C3GePb3Sn (space group Pm, #6), (100)-plane biaxial strain: -2%; DFT (PBEsol); distance from lead to the furthest atom in its first coordination sphere: 2.578 Å; relative change in the (100) interplanar spacing: 1.399 %
SnPbSi2Ge4 (space group Fmm2), -3% biaxial strain in the (001) plane; DFT (PBEsol); distance from lead to the furthest atom in its first coordination sphere: 2.646 Å; relative change in the (001) interplanar spacing: 2.590 %
CdPbTi2 (space group Pmmm, #47), (001)-plane biaxial strain: -1.5%; DFT (PBE); distance from lead to the furthest atom in its first coordination sphere: 3.079 Å; relative change in the (001) interplanar spacing: 1.164 %
GePbSSe (space group Pmc2_1, #26), (010)-plane biaxial strain: -1%; DFT (PBEsol); distance from lead to the furthest atom in its first coordination sphere: 3.549 Å; relative change in the (010) interplanar spacing: 1.134 %
HgPb2Sn (space group Cm), at 1.5 GPa; DFT (PBEsol); distance from lead to the furthest atom in its first coordination sphere: 3.501 Å; volume change: -2.784 %
CaPbPd2Zr (space group Cmmm, #65), at 2 GPa; DFT (PBEsol); distance from lead to the furthest atom in its first coordination sphere: 3.493 Å; volume change: -2.114 %
ScPb2TaO6 (space group Amm2), +1% biaxial strain in the (001) plane; DFT (PBE); distance from lead to the furthest atom in its first coordination sphere: 2.482 Å; relative change in the (001) interplanar spacing: -0.722 %
Ba2O6PbTi (space group Pmm2, #25), under uniaxial strain of -1.2% in the [100] direction; r2SCAN meta-GGA; distance from lead to the furthest atom in its first coordination sphere: 2.205 Å; average Poisson strain: 0.330 %
CaO9Pb2Zr3 (space group Amm2, #38), under uniaxial strain of +1% in the [010] direction; DFT (PBEsol); distance from lead to the furthest atom in its first coordination sphere: 2.330 Å; average Poisson strain: -0.329 %
Pb3HfNb2O9 (space group Cmmm), -3% biaxial strain in the (001) plane; DFT (PBEsol); distance from lead to the furthest atom in its first coordination sphere: 2.874 Å; relative change in the (001) interplanar spacing: 2.014 %
PbSSnTe (space group Pmm2, #25), (001)-plane biaxial strain: -3%; r2SCAN meta-GGA; distance from lead to the furthest atom in its first coordination sphere: 3.259 Å; relative change in the (001) interplanar spacing: 2.853 %
ordered PbS0.375Se0.625 (space group Pm, #6), (001)-plane biaxial strain: -1.6%; rev-vdW-DF2; distance from lead to the furthest atom in its first coordination sphere: 3.212 Å; relative change in the (001) interplanar spacing: 0.369 %
Cd3Pb3S2Se4 (space group P4mm, #99); r2SCAN meta-GGA (remark: doubtful: the result may have an error that comes from the set-up or the analysis); distance from lead to the furthest atom in its first coordination sphere: 3.254 Å
Pb3ZrTi2O9 (space group Cmmm), at 4.5 GPa; r2SCAN meta-GGA; distance from lead to the furthest atom in its first coordination sphere: 2.983 Å; volume change: -2.457 %
O6Pb2TiZr (space group Pmm2, #25), under uniaxial strain of +2% in the [001] direction; DFT (PBE); distance from lead to the furthest atom in its first coordination sphere: 2.547 Å; average Poisson strain: -0.480 %
PbCdSeTe (space group Amm2), at 2 GPa; DFT (PBEsol); distance from lead to the furthest atom in its first coordination sphere: 3.161 Å; volume change: -4.309 %
Al2O6PbZr (space group Imm2, #44), (010)-plane biaxial strain: -1.5%; DFT (PBEsol); distance from lead to the furthest atom in its first coordination sphere: 2.511 Å; relative change in the (010) interplanar spacing: 1.558 %
C2Ge2PbSi3 (space group Cmm2, #35); r2SCAN meta-GGA; distance from lead to the furthest atom in its first coordination sphere: 2.691 Å
HfO6Pb2Ti (space group Pmm2, #25), (100)-plane biaxial strain: +1%; DFT (PBEsol); distance from lead to the furthest atom in its first coordination sphere: 2.899 Å; relative change in the (100) interplanar spacing: -0.702 %